[B3LYP-D4/C-PCM] second intermediate in the aqueous cleavage of the Si-O bond of Si(OH)2F-OH by HF with HCl, 3 further explicit waters, etchant at 1 mol/L, its parts already together, associative path; at this point: adduct: Si-O distance (bond to the leaving group) = 1.859 Å
[DFT (r2SCAN)] amorphous In-Ga-Zn oxide (In:Ga:Zn = 1:4:1), In atom (bonded to 6 O; 3.01 Å from the defect) at interstitial H (charge -1; as a hydroxyl; nearest metals Ga at 2.5 Å, Zn at 2.7 Å, In at 2.7 Å, Ga at 3.0 Å and In at 3.0 Å) (remark: not checked against measurements; a learned potential made the glass; it may ionize in a larger cell; metals trap two of the electrons, and in HSE06 such forms are almost never as stable as charge +1; includes a lasting rearrangement of the glass; without the cell's charged background, about 0.2 eV higher per unit of positive charge; with the core hole its sign may differ): initial-state In 1s binding-energy shift (relative to its element's mean in the defect-free film) = -0.15 eV, initial-state In 1s binding-energy shift (relative to the same atom without the defect) = -0.14 eV
[PBEsol on HSE06 geometries] baddeleyite-type hafnium(IV) oxide, indium at the hafnium position neighboring nitrogen at the oxygen position, charge -1, spin 1/2, on the O site with 3 Hf at a mean 2.08 Å, about C1 symmetry, nucleus: In with 1 N at 2.11 Å and 5 O at 2.11 to 2.26 Å, part of the defect, 2.11 Å from the atom with the most spin (remark: this charge is never the stable one; the isotropic part lacks core polarization): isotropic ¹¹⁵In hyperfine coupling a = -227 MHz, axial ¹¹⁵In hyperfine coupling b (A∥ = a + 2b) = 3.30 MHz
[transition-state theory with Eckart tunneling on CCSD(T)//ωB97X-D3(BJ)] oxidative addition reaction Pt(CH₃)₂(CO) + N₂H₄ → Pt(CH₃)₂(NH₂)₂(CO) in the gas phase (remark: the same calculation in ωB97M-V missed its lab check on rates; spin-contaminated; may be far slower at low pressure; its basis overbinds saddles with such heavy atoms, so the barrier is probably too low): log10 of the rate constant in cm³ molecule⁻¹ s⁻¹ (100 °C, high-pressure limit) = -30.9, log10 of the rate constant in cm³ molecule⁻¹ s⁻¹ (200 °C, high-pressure limit) = -27.5, log10 of the rate constant in cm³ molecule⁻¹ s⁻¹ (300 °C, high-pressure limit) = -25.2, log10 of the rate constant in cm³ molecule⁻¹ s⁻¹ (400 °C, high-pressure limit) = -23.5
[r2SCAN+rVV10//rev-vdW-DF2] reaction O2* → 2 O* on Ru(10-15) precovered with 0.6 cymene per nm², 1.69 nm² cell, cymene: p-cymene (remark: the same calculation in rev-vdW-DF2 missed its lab check on clean surfaces' barriers; the search may have missed a lower arrangement of the layer; the clean surface's value is doubtful; the clean surface's cell may differ in width): energy of the transition state less that on the clean surface, both relative to the gas = 0.07 eV
[rev-vdW-DF2//r2SCAN+rVV10] hydroxylated α-Al2O3(0001), with 15.3 bridging OH per nm², reaction O-H* + NiCp2 → O-Ni(C5H5)* + CpH (first ligand exchange), 1.37 nm² cell (remark: not checked against measurements): adsorption energy before reaction (negative if bound) = -0.64 eV, reaction energy (from the separated reactants to the separated products) = 1.39 eV, reaction energy (from the separated reactants to the separated products, at the best site found) = 0.47 eV, reaction energy (from the separated reactants to the adsorbed products, before desorption) = 0.75 eV, desorption energy of the gaseous product = 0.64 eV
[r2SCAN ΔSCF on HSE06 geometries] SiO₂ on Si₀.₇₅Ge₀.₂₅(001) pseudomorphic to Si, O atom (bonded to 2 Si at 1.59 to 1.70 Å with an angle of 163°; 2.4 Å from the defect's centre; 0.4 Å into the Si0.75Ge0.25 from the interface) at a Ge vacancy (charge -1; spin moment 1 μB; 2.1 Å into the Si0.75Ge0.25 from the interface) in a stack (remark: atoms' shifts narrowly missed their lab check; one small model of the interface; the alloy is an ordered stand-in; the mean of any spin-split line): core-level O 1s binding-energy shift (relative to the same atom without the defect) = -1.18 eV
[PBEsol on r2SCAN geometries] Sb_i in amorphous Ru₄₆W₂₈N₂₆, initially placed in the largest voids and relaxed, averaged over sites (remark: the same calculation in r2SCAN missed its lab check; a learned potential made the glass; single hops understate the barrier to diffusion): barrier of the easiest single hop = 1.72 eV
[hybrid DFT (HSE06)] CaF2 (Fm-3m), Y on Ca's site next to interstitial F, in its lowest form at each charge (remark: not checked against measurements): relaxation volume (charge 0) = 3.6 Å³, slope of the formation energy with tensile biaxial strain in the (001) plane (charge 0, minimum over orientations) = -31 meV/%, slope of the formation energy with tensile biaxial strain in the (001) plane (charge 0, maximum over orientations) = -27 meV/%, slope of the formation energy with tensile strain under uniaxial stress along [110] (charge 0, minimum over orientations) = -8 meV/%, slope of the formation energy with tensile strain under uniaxial stress along [110] (charge 0, maximum over orientations) = -7 meV/%
[r2SCAN on HSE06 geometries] monoclinic gallium sesquioxide, titanium at the gallium position neighboring the gallium vacancy, charge +1, spin 1/2, on the Ga site with 4 O at a mean 1.84 Å and the Ga site with 4 O at a mean 1.84 Å, about C2 symmetry, nucleus: Ga with 6 O at 1.92 to 2.10 Å, 1.99 Å from the atom with the most spin, mean of 4 alike (remark: the ground state is unsure; may be spin-contaminated): quadrupole coupling eQVzz/h of ⁶⁹Ga = 11.4 MHz, net spin on the atom (in its Voronoi cell) = -0.007 electrons
[r2SCAN+rVV10] SrZrO₃ in its perovskite form, (001) film, biaxial ε_∥ = 0%, SG Pnma, pc axes a ≤ b (remark: this method missed its lab check; r2SCAN+rVV10 missed a lab check of how strain shifts anatase's soft mode): soft-mode share of the ionic permittivity along a = 0.22, soft-mode share of the ionic permittivity along c = 0.21
[DFT (r2SCAN)] amorphous InZnO_x (In/Zn = 1/1), In atom (bonded to 5 O; 2.93 Å from the defect) at interstitial H (charge -1; as a hydroxyl; nearest metals Zn at 2.5 Å, Zn at 2.6 Å, Zn at 2.7 Å, In at 2.9 Å and Zn at 3.2 Å) (remark: not checked against measurements; a learned potential made the glass; it may ionize in a larger cell; metals trap two of the electrons, and in HSE06 such forms are almost never as stable as charge +1; without the cell's charged background, about 0.2 eV higher per unit of positive charge; with the core hole its sign may differ): initial-state In 1s binding-energy shift (relative to its element's mean in the defect-free film) = -0.11 eV, initial-state In 1s binding-energy shift (relative to the same atom without the defect) = 0.02 eV
[RPBE//rev-vdW-DF2] the reaction Al(N(CH3)2)3* + ZrCpCl3* → Al(N(CH3)2)3Cl* + ZrCpCl2* on Al-terminated D023-ZrAl3(110): activation barrier from the separately adsorbed reactants = 1.34 eV
[DFT (r2SCAN)] Pd on Ta's site in amorphous Ta39Al14N47, mean over sites (remark: not checked against measurements; a learned potential made the glass; some hops don't start from their lowest state; sites were chosen for an easy hop of the host's atom): barrier to hop into a neighbouring Ta vacancy = 0.63 eV
[B3LYP-D4/C-PCM] third transition state in the aqueous cleavage of the Si-O bond of Si(CH2OH)(OH)2-OSiH3 (a cluster model of a low-k film or a silane's monolayer) by HF, 3 further explicit waters, etchant at 1 mol/L, associative path; at this point: Si-O breaks: Si-O distance (bond to the leaving group) = 2.154 Å, magnitude of the imaginary frequency = 70 cm-1
[r2SCAN+rVV10 on r2SCAN geometries] rearranged form of amorphous SiO2 with OH, then modified (added HF: 4.1 per nm²), recoil ejection of SiF2(OH) from the surface, kick along the outward normal to the group SiF2(OH) as a whole, which has 1 Si-O bond to the surface and whose Si lies 2.76 Å below the highest atom, 1.45 nm² cell at 0 K (remark: not checked against measurements; a learned potential made the glass): frozen-atom removal energy (to take neutral SiF2(OH) far away with every atom frozen) = 7.50 eV
[optB86b-vdW on r2SCAN geometries] cubic AlOs (Pm-3m), vacancy-assisted titanium migration, on the Al sublattice, in a pair with one Al vacancy (remark: the same calculation in r2SCAN missed its lab check): activation energy of diffusion at a fixed vacancy concentration = 4.20 eV
[HSE06 on r2SCAN geometries] amorphous In-Ga-Zn oxide (In:Ga:Zn = 1:3:6), O atom (bonded to 2 Ga and 1 Zn at 1.84 to 2.09 Å), defect-free, quenched sample 7 (remark: such values missed their lab check; a learned potential made the glass): quadrupole coupling C_Q of ¹⁷O = 5.85 MHz
[HSE06 on r2SCAN+rVV10 geometries] zinc blende ZnS with Cd on 41.7% of the cation sites, stress-free, one quasi-random Zn28Cd20S48 cell (remark: this method missed its lab check): computed band gap (counting any defect levels) = 2.74 eV
[r2SCAN on r2SCAN+rVV10 geometries] non-crystalline GeSe, reaction Ge-Se + CH3OH → Ge-OCH3 + H-Se of one molecule with one Ge-Se bond, for cleavage of one 2.36 Å bond selected for a low transition-state energy, where the attacked Ge has 4 Se neighbors and the departing Se has 2 Ge neighbors, with an Ge–Se–Ge angle of 97° (remark: the same calculation in r2SCAN+rVV10 missed its lab check on reaction energies; a learned potential made the glass): reaction energy (from the free gas and the empty glass, negative if favourable) = 0.81 eV
[RPBE at r2SCAN's lattice] zinc-blende InP (F-43m), Li on In's site, charge -2, Td symmetry, local vibrational mode: the 2nd highest of 3, mostly of atoms other than the defect's Li, in a phonon gap (remark: its lab check passed, but had no case like this): harmonic wavenumber (64-site cell, one k-point) = 272 cm-1
[HSE06+D3(BJ)] interstitial H near the interface of amorphous HfO2 on monolayer WSe2, 0.4 Å into the monolayer WSe2 from interface 2, bonded to 1 O at charge +1, bonded to 1 Hf at charge -1 (remark: one site in one model; one charge is only metastable; its depth differs with its charge; this method missed its lab check): transition level above valence band of monolayer WSe2 (+1/0) = 3.46 eV, transition level below conduction band of monolayer WSe2 (+1/0) = -1.71 eV, transition level above valence band of amorphous HfO2 (+1/0) = 5.75 eV, transition level below conduction band of amorphous HfO2 (+1/0) = -0.19 eV, transition level above valence band of monolayer WSe2 (+1/-1) = 2.10 eV, transition level below conduction band of monolayer WSe2 (+1/-1) = -0.35 eV
[r2SCAN+rVV10] a free-standing (101) film of 6 cation layers cut from tetragonal (P42/nmc) Hf0.5Zr0.5O2, indexed on a 3.6 × 3.6 × 5.2 Å cell, Hf and Zr in alternate planes, bare, doped with 1 Ta for Hf and 1 N for O per 45 Å² cell, dopants in the outermost cation layer (remark: not checked against measurements; the doped film is only metastable): solution energy (taking up monoclinic TaON and giving off monoclinic HfO2) = 0.233 eV per Ta, change on doping in the vacuum-level step (face near the dopants minus far face) = 0.26 eV
[harmonic transition-state theory on r2SCAN+rVV10//rev-vdW-DF2] loss of one H atom from adsorbed HCOOH to the Mo(321) surface, leaving COOH* and H*, at an iodine precoverage of 5.4 atoms per nm², lateral cell area: 1.11 nm² (remark: the same calculation in rev-vdW-DF2 missed its lab check on clean surfaces' barriers; the layer rearranges into a higher form than its reference, and a lower one may exist; no saddle, as the path falls straight to the products): log10 of the forward rate constant in s⁻¹ (200 °C) = 10.3, log10 of the forward rate constant in s⁻¹ (300 °C) = 10.8, log10 of the forward rate constant in s⁻¹ (400 °C) = 11.1, log10 of the backward rate constant in s⁻¹ (300 °C, per site at unit coverages) = 4.8
[harmonic transition-state theory on rev-vdW-DF2] the reaction IrCl3* → IrCl2* + Cl* on Ir(111) precovered with 9.7 O per nm², 1.03 nm² cell (remark: this method missed its lab check on clean surfaces' barriers; the layer rearranges into a higher form than its reference, and a lower one may exist; the search may have missed a lower arrangement of the layer; may be too fast, as any rise to the separated fragments isn't counted): log10 of the forward rate constant in s⁻¹ (200 °C) = 7.9, log10 of the forward rate constant in s⁻¹ (300 °C) = 8.9, log10 of the forward rate constant in s⁻¹ (400 °C) = 9.6, log10 of the reaction probability per collision from the gas (300 °C, if the layer doesn't block it) = 0.0
[PBEsol on HSE06 geometries] aluminium nitride, scandium at the aluminum position neighboring titanium at the aluminum position, charge 0, spin 1/2, about Cs symmetry, nucleus: Al with 4 N at 1.88 to 1.91 Å, 3.02 Å from the atom with the most spin (remark: the sign means little, as η is near 1): quadrupole coupling eQVzz/h of ²⁷Al = -2.12 MHz
[ωB97M-V//r2SCAN+rVV10] adsorbed SOCl₂ on Si(111):H with every surface Si site bearing one H, coverage 0.87 per nm², reacted: split into SOCl (on Si) and Cl (on Si), 1 S-Cl bond opened (remark: not checked against measurements; other products may be lower): reactive adsorption energy from the gas (negative if exothermic) = -1.41 eV
[rev-vdW-DF2] Al(CH₂CHCH₂)(CH₃)₂* → Al(CH₂CHCH₂)(CH₃)* + CH₃* on Al-terminated Ni₂Al₃(10-11) (remark: this method puts whole depositions too far uphill): reaction energy (each species adsorbed separately) = -0.33 eV
[ωB97X-D3(BJ)] transition state of the gas-phase protolysis MoHCp(CO)3 + HCl → MoCpCl(CO)3 + H2, S = 0 pathway: H-H distance (forming bond) = 0.81 Å, H-H Mayer bond order (forming bond) = 0.68
[DFT (r2SCAN)] HfC (Fm-3m), in shear on (111) along [11-2], other stresses relaxed (remark: not checked against measurements; approximate; only a few wavevectors were tested): true stress at the first instability (by a soft phonon) = 34.7 GPa, engineering shear strain at the first instability = 17.5 %
[r2SCAN on r2SCAN+rVV10 geometries] Ge(100)-(2×1), with one OH and one H on each dimer, and every OH on the same side of the row, O atom (in HO4Ru; bonded to Ru) of reacted RuO4 (turned into HO4Ru (with H from the slab, on Ge)), coverage 0.78 per nm² (remark: other products may be lower): Bader charge of O (ground state) = -0.63 e
[HSE06 on r2SCAN geometries] cubic gallium monoarsenide (F-43m), Sn_Ga substitutional defect at a 30° Shockley partial with As core, Burgers vector 1/6⟨112⟩, line along ⟨110⟩, glide plane (111), core structure: glide set, with its core atoms paired along the line, one defect per 16.0 Å of line (remark: the same calculation in r2SCAN missed its lab check in Si; the core shifts or is rebuilt, so it depends on the defects' spacing; includes the potential of a charged line, which depends on the cell): binding energy to the dislocation (positive if they attract, Fermi level 0.12 eV above the valence band) = -0.02 eV, binding energy to the dislocation (positive if they attract, Fermi level 0.93 eV above the valence band) = 0.51 eV